Calculated properties

Formula; Symmetry; Case; Functional; Remark; Result
Cs3Y3Zn3BiSe8; No. 63; dopants on mutually distant sites; LDA; doubtful; computed largest energy gap near the Fermi level 1.139 eV
(11-20)-oriented BaZnGe surface; No. 194; 4.4 Å thick film; r²SCAN; -; specific surface energy 0.70 J/m2
(11-20)-oriented Ta2NbWC3 surface; No. 160; 7.7 Å thick film; vdW-DF-cx; -; work function φ 3.73 eV
Bi2Pd; No. 225; -; r2SCAN+SOC; -; "density of states within about 0.2 eV of the Fermi energy 0.377 states/eV per atom; Fermi velocity averaged over the Fermi surface 6.371 10⁵ m/s"
GeSiO4; No. 47; neutral silicon vacancy (site 2 of 2), 48-atom cell, μi = μi(pure element); SCAN+rVV10; doubtful: it includes the strain energy of another functional's geometry; E_form 15.31 eV
AgCu2; Cm; neutral Cu-on-Ag antisite (site 1 of 3), 36-atom cell; r2SCAN+D3(BJ); -; density of states within about 0.4 eV of the Fermi energy 0.282 states/eV per atom
(0001)-oriented Cu2Sn3 surface; No. 194; 6.3 Å thick film; LDA; doubtful: it includes the strain energy of another functional's geometry; specific surface energy 0.89 J/m2
Ba2HgIn; No. 71; -; r²SCAN; -; V/N 37.6 Å3/atom
Ta4CrMo5C4N6; P3m1; far pair; PBEsol; doubtful: the cells may differ in a second way, such as a distortion that only some of them made, so their differences needn't come from the stated change; pair interaction energy E_int (negative values indicate attraction) 0.207 eV
TiRu2Ge; No. 225; -; HSE06; doubtful: it includes the strain energy of another functional's geometry; E_f -0.99 eV/atom
Rb2PdH6; No. 225; rubidium-site barium, 1 of 8 replaced; DSH; doubtful: the result may have an error that comes from the set-up or the analysis; computed largest energy gap near the Fermi level 4.806 eV
Ti2MoRh9; No. 123; neutral titanium vacancy, 48-atom cell, μi = μi(pure element); PBEsol; -; E_form 5.00 eV
(110)-oriented MoPt3 surface; No. 47; 4.5 Å thick film; r2SCAN+SOC; -; work function φ 5.35 eV
(110)-oriented MgPtCuIn surface; No. 216; 6.7 Å thick film; HSE06; -; density of states within about 0.2 eV of the Fermi energy 0.362 states/eV per atom
CsPH; No. 1; cesium-site rubidium (10-fold site), 1 of 12 replaced; HSE06; -; "computed largest energy gap near the Fermi level 2.705 eV; computed highest occupied to lowest unoccupied eigenvalue gap 2.705 eV"
Ti2Pd9Ge; P4/mmm; -; HISS; -; density of states within about 0.4 eV of the Fermi energy 0.179 states/eV per atom
CsHg2GaSe4; No. 23; -; r2SCAN+SOC; -; computed band gap 1.77 eV
V13Pd3; No. 38; neutral antisite palladium on the vanadium sublattice (site 2 of 7), supercell size: 32 atoms, chemical potential limit: Pd-rich; HSE06; doubtful: it includes the strain energy of another functional's geometry; E_form -0.93 eV
Ge3SSeTe; P1; neutral S vacancy (site 1 of 2), 36-atom cell, from the pure elements; r²SCAN; -; E_form 1.86 eV
SrTeO3; No. 14; tellurium-site selenium, 1 of 8 replaced; PBEsol; -; substitution energy 0.19 eV
Pb3SnS4; Pmn21; neutral Sn-on-Pb antisite (site 1 of 2), 32-atom cell; evGW0@r2SCAN; -; "computed largest energy gap near the Fermi level 0.944 eV; computed highest occupied to lowest unoccupied eigenvalue gap 0.944 eV"
YZr2Zn; No. 99; neutral yttrium vacancy, 32-atom supercell; r²SCAN; -; density of states within about 0.4 eV of the Fermi energy 0.937 states/eV per atom
Pd5S2; C2/c; (001) surface, 13.4 Å film; PBEsol; -; work function φ 5.04 eV
Co2AlSi2; No. 164; cobalt-site gallium, 1 of 12 replaced; PBEsol; -; density of states within about 0.4 eV of the Fermi energy 0.248 states/eV per atom